Q: What does GLLB-SC give for BiSF (#186)?
A: The theoretical smallest valence-to-conduction band gap at the same k-point is 3.256 eV.

Q: What does LDA give for SrAg₂SiO₃Se (#1)?
A: The theoretical smallest valence-to-conduction band gap at the same k-point is 0.881 eV.

Task: estimate the r²SCAN result for ScInAlN₃ (#156) (+1.2% uniaxial strain parallel to [0001]).
Answer: theoretical smallest valence-to-conduction band gap at the same k-point 1.280 eV

Q: What does HSE06+D3 give for FeN3O3Br (P63mc) (at 1 GPa)?
A: The theoretical smallest valence-to-conduction band gap at the same k-point is 2.443 eV.

Q: What does r2SCAN+rVV10 give for Sn₄Se₅S₃ (#6)?
A: The theoretical smallest valence-to-conduction band gap at the same k-point is 1.009 eV.

Q: What does HSE06 give for Cd₂Hg₃ZnS₆ (#8) (external pressure of 2 GPa)?
A: The theoretical smallest valence-to-conduction band gap at the same k-point is 1.326 eV.

Task: estimate the PBE0 result for C₁₂F₈N₄S₂ (#12).
Answer: theoretical smallest valence-to-conduction band gap at the same k-point 2.178 eV

Task: estimate the HLE17 result for W₂SnS₅Te (#8).
Answer: theoretical smallest valence-to-conduction band gap at the same k-point 0.719 eV

Q: What does GW (G₀W₀@HSE06) give for Sb₄S₃Se₂Te (#156)?
A: The theoretical smallest valence-to-conduction band gap at the same k-point is 0.833 eV.

Task: estimate the r²SCAN result for InAl₃Sb₂As₂ (#160) (remark: doubtful: the gap is so narrow that the bands may be crossed or inverted).
Answer: theoretical smallest valence-to-conduction band gap at the same k-point 0.110 eV

Task: estimate the PBEsol0 result for Mg3S2Se (P-4m2).
Answer: theoretical smallest valence-to-conduction band gap at the same k-point 4.492 eV

Task: estimate the r2SCAN+SOC result for Ba2MgUO6 (Fm-3m) (+2% biaxial strain in the (111) plane).
Answer: theoretical smallest valence-to-conduction band gap at the same k-point 1.972 eV

Q: What does RS-DDH give for AgZnF3 (Pm-3m)?
A: The theoretical smallest valence-to-conduction band gap at the same k-point is 5.900 eV.

Task: estimate the HSE06+D3 result for CTe2 (P42/mnm) (at 1.5 GPa).
Answer: theoretical smallest valence-to-conduction band gap at the same k-point 1.815 eV

Q: What does HSE06 give for SrCaAg₂AsP (#164) (+3% (0001) biaxial strain)?
A: The theoretical smallest valence-to-conduction band gap at the same k-point is 0.432 eV, the strain energy is 20.22 meV atom⁻¹ and the mean in-plane stress σ∥ (positive = tensile) is 4.482 GPa.

Task: estimate the RS-DDH result for cubic spinel ZnGa₂O₄ (+1.6% uniaxial strain parallel to [001]).
Answer: theoretical smallest valence-to-conduction band gap at the same k-point 5.097 eV